Computed values

An ultrathin sheet of SnBeS2 (space group Cm, No. 8) (4 layers thick) was studied in PET-OMAD-S+D3(BJ) (machine-learned potential), where its cleavage energy equals 0.7 J/m².
Within LDA, H substituting for O (site 3 of 3) in TlVO3 (space group Pbcm) (1 in 24) (remark: doubtful: it includes the strain energy of another functional's geometry) is found to have a substitution energy of 4.0 eV.
K2AgInCl6 (space group Fm-3m, No. 225) was studied in PBEsol, where its highest zone-centre vibration of the computed cell equals 293.5 cm⁻¹.
A neutral In-on-As antisite in In2GaP2As (space group P3m1) (24-atom cell) was studied in WC, where its theoretical gap between filled and empty levels equals 0.000 eV.
Within PBE, neutral v(Hf) in C15 HfZn2 (24-atom cell, Hf-rich growth conditions) is found to have a formation energy of 1.5 eV.
Within WC, a (0001)-oriented surface of hexagonal Rb3As (film thickness 21.8 Å) is found to have a theoretical band gap of 0.0 eV.
Within PBEsol, B substituting for C (next to 6 Mo) in NbMo3C2N2 (space group P3m1) (1 in 8) (remark: doubtful: it includes the strain energy of another functional's geometry) is found to have a substitution energy of 0.2 eV.
Mo(W) in NbWCN (space group Pmma, No. 51) (Mo doping level: 25%) was studied in r2SCAN, where its lattice constant a equals 5.535 Å, its lattice constant b equals 2.964 Å, its lattice constant c equals 5.128 Å, its mean distance from the doped site to its 6 nearest neighbours equals 2.217 Å and its change in volume per atom equals -0.059 %.
Within PBEsol, a (11-20)-cut slab of NiTe (slab thickness of about 8 Å) is found to have a density of states within about 0.2 eV of the Fermi level of 0.642 states/eV per atom.
A (010)-oriented surface of MnP-type ZrTe (film thickness 5.6 Å) was studied in PET-OMat-S (machine-learned potential), where its surface energy equals 0.8 J/m².
Within PBEsol, a (10-10)-oriented surface of MoAl5 (space group P6_322, No. 182) (film thickness 12.7 Å) is found to have a work function of 4.1 eV.
2H-SiC (space group P63mc) (under -0.75% of biaxial strain in the (0001) plane) was studied in PBEsol, where its lattice constant a equals 3.052 Å and its lattice constant c equals 5.055 Å. When unstrained SiC (α, wurtzite, P63mc) is measured, a = 3.081, c = 5.039 Å.
Within PBE, neutral P(i) in In2GaP3 (space group P3m1, No. 156) (simulation box of 24 atoms) is found to have a theoretical gap between filled and empty levels of 0.000 eV.
Neutral v(As) (site 1 of 2) in InAl3NAs3 (space group Cm, No. 8) (simulation box of 32 atoms) was studied in PBEsol, where its mean outward shift of the defect site's first shell of neighbours equals 0.097 Å and its largest shift of a host atom equals 1.542 Å.
Within PBEsol, a (0001)-oriented surface of InGaO3 (space group R-3, No. 148) (film thickness 14.1 Å) is found to have a mean distance to the nearest neighbour of 1.986 Å, a distance between the film's outermost nuclei of 12.02 Å and a shortest distance between two atoms of 1.920 Å.
Within MACE-MPA-0 (machine-learned potential), NaLi2N3C3O3 (space group Cm, No. 8) is found to have a volume of 13 Å³ per atom.
Within rev-vdW-DF2, an ultrathin sheet of 2H-WSSe (space group P6_3mc, No. 186) (3 layers thick) (remark: doubtful) is found to have an ionization energy of 4.0 eV.
Within HSE06, TaNb2N3 (space group R32, No. 155) (remark: doubtful: the step to a band edge, which was taken from another method's bands, may not hold here) is found to have a theoretical band gap of 0.0 eV.
Within RPBE, a (110)-oriented surface of Li3Mg2 (space group C2/m, No. 12) (film thickness 9.1 Å) (remark: doubtful) is found to have a density of states within about 0.2 eV of the Fermi level of 0.522 states/eV per atom.
Within HSE06@PBE, MgCdZn2O4 (space group Cm, No. 8) is found to have a theoretical smallest direct gap of 2.465 eV.
Within r2SCAN, a (11-20)-oriented surface of Zn5S2Te3 (space group R3m, No. 160) (film thickness 4.1 Å) is found to have an electron affinity of 2.8 eV.
Within r2SCAN, neutral Al(Cu) in CuAl3 (space group C2/m, No. 12) (simulation box of 48 atoms) is found to have a density of states within about 0.4 eV of the Fermi level of 0.318 states/eV per atom.
An ultrathin sheet of MgZnSn6O8 was studied in PBE+D3 (remark: doubtful), where its electron affinity equals 2.5 eV.
Within r2SCAN, a sheet of TaTe2 (remark: doubtful) is found to have a density of states within about 0.4 eV of the Fermi level of 0.525 states/eV per atom.